Computed values

1. Y12Co6Te (Im-3): r²SCAN net magnetization 0.1 Bohr magnetons per atom
2. Ba2Fe2Ge2N (C2/m): r²SCAN net magnetization 0.0 Bohr magnetons per atom
3. Na₃InO₃ (P2₁/c): r²SCAN net magnetization 0.0 Bohr magnetons per atom
4. Rh₆AgIn₅ (Cmmm): r²SCAN net magnetization 0.0 Bohr magnetons per atom
5. HfSbTe (Immm): r²SCAN net magnetization 0.0 Bohr magnetons per atom
6. LiHf3As4 (Pm-3m): r²SCAN net magnetization 0.0 Bohr magnetons per atom
7. NaCu₇In₈S₁₆ (I4̄): r²SCANh net magnetization 0.0 Bohr magnetons per atom
8. Ga₇AlP₈ (F4̄3m): HSE net magnetization 0.0 Bohr magnetons per atom
9. CdI2-type NiTe₂: r²SCAN+rVV10 net magnetization 0.0 Bohr magnetons per atom
10. Mg₃₁AuC₄₈ (Cm): r²SCAN net magnetization 0.0 Bohr magnetons per atom
11. CeCu₄Al₂ (Pnma): r²SCAN (remark: the magnetic order is undecided) net magnetization 0.1 Bohr magnetons per atom
12. CoNiSi (Pnma): r²SCAN (remark: the magnetic order is undecided) net magnetization 0.4 Bohr magnetons per atom
13. Rb₁₆Li₈GaAl₇H₄₈ (C2/m): r²SCANh net magnetization 0.0 Bohr magnetons per atom
14. ScSCl (Pmmn): optB86b-vdW net magnetization 0.0 Bohr magnetons per atom
15. marcasite-type NiSe2 (Pnnm): r²SCAN net magnetization 0.0 Bohr magnetons per atom
16. Ba6ZnHf(BO3)6 (R-3): r²SCAN net magnetization 0.0 Bohr magnetons per atom